{"formula": "ZnVO3", "sg": "Cmcm, orthorhombic", "case": "(101) slab, ZnVO3 termination above ZnVO3", "xc": "r²SCAN+U", "surface energy [J/m²]": 0.8}
{"formula": "Ti2In5", "sg": "P4/mbm, tetragonal", "case": "(310) slab, In termination above Ti", "xc": "r²SCAN", "surface relaxation Δz of the outer In atoms (relative to the slab center, outward positive) [Å]": 0.13}
{"formula": "Sc2Mg2AgAu2Zn", "sg": "P-4m2, tetragonal", "case": "(001) slab, ScMg termination above AuZn and, on the other side, AgAu termination above ScMg", "xc": "r²SCAN", "surface energy γ̄ (mean of top and bottom surfaces) [J/m²]": 1.37, "mean direction-averaged surface stress (tensile positive) [N/m]": 1.4}
{"formula": "bismite (bismuth(III) oxide)", "case": "(11-1) slab, O termination above Bi, Bi, O and BiO2", "xc": "r²SCAN", "surface energy [J/m²]": 0.4}
{"formula": "MgSe2", "sg": "Pnnm, orthorhombic", "case": "(001) slab, a half-occupied layer of MgSe2 termination above MgSe2, from the bulk band edges", "xc": "HSE06", "E_vac − E_CBM [eV]": 3.8}
{"formula": "Rb4P2S6·6H2O", "sg": "P21/c, monoclinic", "case": "(100) slab, a half-occupied layer of H termination above H, O, H, O, H, a half-occupied layer of H and Rb, from the bulk band edges", "xc": "HSE06", "E_vac − E_CBM [eV]": 0.4}
{"formula": "alpha-calcium zinc phosphate", "case": "(100) slab, 3 O termination above ZnO", "xc": "r²SCAN", "surface energy [J/m²]": 0.8}
{"formula": "lutetium pyrosilicate (Lu2Si2O7)", "sg": "C2/m, monoclinic", "case": "magnesium replacing lutetium (Mg_Lu), under the most favorable growth conditions for the defect", "xc": "r²SCAN with HSE06 band edges", "remark": "further charges may be stable", "charge-state +1 formation energy (EF at the VB maximum) [eV]": 2.14, "charge-state 0 formation energy (EF at the VB maximum) [eV]": 1.69, "charge-state -1 formation energy (EF at the VB maximum) [eV]": 3.29}
{"formula": "Cu2Al2Te3S", "sg": "C2, monoclinic", "case": "copper antisite on the aluminum site (Cu_Al)", "xc": "HSE06", "(-1/-2) double acceptor level above the valence band [eV]": 0.82, "(-1/-2) double acceptor level below the conduction band [eV]": 1.24}
{"formula": "Lu(OH)2Cl", "sg": "P21/m, monoclinic", "xc": "r²SCAN+rVV10", "bulk interlayer spacing [Å]": 6.30, "shortest interlayer contact [Å]": 2.45}
{"formula": "WMn2B4", "sg": "Immm, orthorhombic", "case": "(011) slab, a half-occupied layer of W termination above Mn", "xc": "r²SCAN", "local moment on the manganese atoms nearest the surface [μB]": 3.37}
{"formula": "CAs2O5", "sg": "P1, triclinic", "xc": "r²SCAN+rVV10", "vertical distance between the top and bottom atoms of a layer [Å]": 3.09, "bulk interlayer spacing [Å]": 3.92, "shortest interlayer contact [Å]": 2.78}
{"formula": "Fe3CoSi4", "sg": "R3, rhombohedral", "case": "(10-11) slab, CoSi termination above Si and, on the other side, FeSi termination above Si", "xc": "r²SCAN", "surface energy γ̄ (mean of top and bottom surfaces) [J/m²]": 2.13, "mean direction-averaged surface stress (tensile positive) [N/m]": 2.1}
{"formula": "apatite-type Ba5Mn3O12F", "case": "(0001) slab, a half-occupied layer of Ba termination above 3 O", "xc": "r²SCAN+U", "surface energy [J/m²]": 0.5}
{"formula": "hexagonal YGaO3", "sg": "P63cm, hexagonal", "case": "(21-30) slab, a half-occupied layer of O termination above 0.5 Ga (out of YGaO), a half-occupied layer of O, YGa0.5O2 (out of YGaO3) and YGaO3, from the bulk band edges", "xc": "r²SCAN", "E_vac − E_CBM [eV]": 2.5}
{"formula": "Ba2AlSbO6", "sg": "Fm-3m, cubic", "case": "(111) slab, a half-occupied layer of Al termination above BaO3, from the bulk band edges", "xc": "r²SCAN", "E_vac − E_CBM [eV]": 2.2}
{"formula": "α-AlF3", "sg": "R-3c", "case": "interstitial Fe, in the growth that favours it most", "xc": "r²SCAN with HSE06 band edges", "charge-state +3 formation energy (EF at the VB maximum) [eV]": -9.58, "charge-state +2 formation energy (EF at the VB maximum) [eV]": -7.66, "charge-state +1 formation energy (EF at the VB maximum) [eV]": -1.69, "charge-state 0 formation energy (EF at the VB maximum) [eV]": 7.60, "charge-state -1 formation energy (EF at the VB maximum) [eV]": 16.40, "charge-state -2 formation energy (EF at the VB maximum) [eV]": 27.09}
{"formula": "LaPd5", "sg": "P6/mmm, hexagonal", "case": "(10-10) slab, LaPd termination above Pd", "xc": "r²SCAN", "work function φ [eV]": 3.1}
{"formula": "K2Ir(NH3)Cl5", "sg": "Pnma, orthorhombic", "case": "(100) slab, H termination above NH2 (out of NH2Cl), Cl (out of NH2Cl) and IrCl2, from the bulk band edges", "xc": "r²SCAN", "ionisation energy [eV]": 4.6}
{"formula": "monoclinic lanthanum oxyorthosilicate", "case": "(10-1) slab, O termination above O and La, from the bulk band edges", "xc": "HSE06", "E_vac − E_CBM [eV]": 1.2}
{"formula": "Nb2O2(SO4)3", "sg": "Pna21", "case": "O vacancy, site 4a at 0.12 0.65 0.23", "xc": "HSE06", "(+2/+1) double donor level above the valence band [eV]": 2.27, "(+2/+1) double donor level below the conduction band [eV]": 2.47, "(+1/0) donor level above the valence band [eV]": 3.51, "(+1/0) donor level below the conduction band [eV]": 1.24}
{"formula": "Sc0.875Y0.125VO4", "sg": "I41/amd", "case": "random alloy", "xc": "r²SCAN", "E_mix [meV per atom]": 4.0, "regular-solution coefficient of the mixing energy [eV per shared site]": 0.217, "crystal density [g/cm³]": 3.84, "relative volume deviation from Vegard's law [%]": 0.0}
{"formula": "PuSn3", "sg": "Pm-3m, cubic", "case": "(100) slab, 2 Sn termination above PuSn", "xc": "r²SCAN", "work function φ [eV]": 4.5}
{"formula": "MgAl2TiO6", "sg": "R3, rhombohedral", "case": "titanium-site vacancy (V_Ti)", "xc": "r²SCAN with HSE06 band edges", "zero-phonon line for electron capture in charge state -3 [eV]": 1.85, "Franck-Condon shift dFC for capture of an electron by a center of charge -3 [eV]": 1.18, "average vibrational quantum for electron capture by a centre of charge -3 [meV]": 70, "lower bound on the Huang–Rhys factor S for electron capture in charge state -3": 16.9, "classical ΔEb for nonradiative electron capture at charge -3 [eV]": 0.10}